Simulation summary

When wurtzite AlN with Be on 16.7% of the cation sites and Ge on 16.7% of the cation sites (stress-free, one quasi-random Al32Be8Ge8N48 cell, uniform polarization reversal through the layered hexagonal structure) is calculated with r²SCAN+rVV10, the average relative displacement of anions and cations on polarization reversal is 1.186 Å and the effective anion charge averaged over the switching path is -2.97 e.
When Sr-doped polar orthorhombic (Pca2_1) HfO2 with Sr on 3.12% of cation sites, compensating vacancies on 1.56% and uncompensated vacancies on 1.56% of the O sites (stress-free, one quasi-random Hf31SrO62 cell, uniform polarization reversal with oxygen crossing the cation planes, through Pbcm) is calculated with r²SCAN+rVV10, the average relative displacement of anions and cations on polarization reversal is 0.693 Å and the effective anion charge averaged over the switching path is -2.04 e.
We ran r²SCAN+rVV10 on Pca2₁ Hf0.5Zr0.5O2 with 3.12% Be on cation sites, compensated by vacancies on 1.56% of O sites ((001) film at -2% biaxial strain, one quasi-random Zr16Hf15BeO63 cell, uniform polarization reversal with oxygen crossing the cation planes, through Pbcm) and found that its average relative displacement of anions and cations on polarization reversal is 0.696 Å and its effective anion charge averaged over the switching path is -1.93 e.
We ran r²SCAN+rVV10 on Pca2₁ HfO2 with 6.25% Y on cation sites, compensated by vacancies on 1.56% of O sites ((001) film at +1% biaxial strain, one quasi-random Hf30Y2O63 cell, uniform polarization reversal through the tetragonal structure) (remark: the tetragonal structure is no minimum here, so the path may pass by others) and found that its average relative displacement of anions and cations on polarization reversal is 0.519 Å and its effective anion charge averaged over the switching path is -1.91 e.
We ran r²SCAN+rVV10 on the polar orthorhombic Pca21 phase of HfO2 with sulfur on 6.25% of the anion sites (stress-free, Hf32O60S4 cell, uniform polarization reversal through the tetragonal structure) (remark: the tetragonal structure is distorted) and found that its average relative displacement of anions and cations on polarization reversal is 0.704 Å and its effective anion charge averaged over the switching path is -1.93 e.
When Pca2₁ Hf0.5Zr0.5O2 with 12.5% Sc on cation sites, compensated by vacancies on 3.12% of O sites ((001) film at -2% biaxial strain, one quasi-random Hf14Zr14Sc4O62 cell, uniform polarization reversal through the tetragonal structure) is calculated with r²SCAN+rVV10 (remark: the polar phase is strongly distorted), the average relative displacement of anions and cations on polarization reversal is 0.450 Å and the effective anion charge averaged over the switching path is -2.04 e.
When polar o-Hf0.5Zr0.5O2 co-doped on the cation sublattice with Ca (3.12%) and Ta (6.25%) (stress-free, one quasi-random Zr15Hf14Ta2CaO64 cell, uniform polarization reversal with the polar and spacer layers swapping roles) is calculated with r²SCAN+rVV10, the average relative displacement of anions and cations on polarization reversal is 0.575 Å and the effective anion charge averaged over the switching path is -1.96 e.
When polar o-Hf0.5Zr0.5O2 co-doped on the cation sublattice with Al (6.25%) and W (3.12%) (stress-free, one quasi-random Zr15Hf14Al2WO64 cell, uniform polarization reversal with oxygen crossing the cation planes, through Pbcm) is calculated with r²SCAN+rVV10, the average relative displacement of anions and cations on polarization reversal is 0.790 Å and the effective anion charge averaged over the switching path is -2.03 e.
We ran r²SCAN+rVV10 on polar o-HfO2 co-doped on the cation sublattice with Y (9.38%) and V (9.38%) (stress-free, one quasi-random Hf26Y3V3O64 cell, uniform polarization reversal through the tetragonal structure) and found that its average relative displacement of anions and cations on polarization reversal is 0.437 Å and its effective anion charge averaged over the switching path is -1.94 e.
When polar orthorhombic (Pca21) Hf0.5Zr0.5O2 with N on 3.12% of the anion sites and compensating vacancies on 1.56% of the O sites ((111) film at -2% biaxial strain, one quasi-random Hf16Zr16O61N2 cell, uniform polarization reversal through the tetragonal structure) is calculated with r²SCAN+rVV10 (remark: the tetragonal structure is distorted), the average relative displacement of anions and cations on polarization reversal is 0.546 Å and the effective anion charge averaged over the switching path is -1.98 e.
We ran r²SCAN+rVV10 on polar o-ZrO2 co-doped on the cation sublattice with Mg (6.25%) and Nb (12.5%) (stress-free, one quasi-random Zr26Nb4Mg2O64 cell, uniform polarization reversal through the tetragonal structure) and found that its average relative displacement of anions and cations on polarization reversal is 0.552 Å and its effective anion charge averaged over the switching path is -1.98 e.
We ran r²SCAN+rVV10 on polar orthorhombic (Pca21) HfO2 with La on 6.25% of the cation sites and compensating vacancies on 1.56% of the O sites ((111) film at 0% biaxial strain, one quasi-random Hf30La2O63 cell, uniform polarization reversal through the tetragonal structure) (remark: the tetragonal structure is distorted) and found that its average relative displacement of anions and cations on polarization reversal is 0.527 Å and its effective anion charge averaged over the switching path is -1.94 e.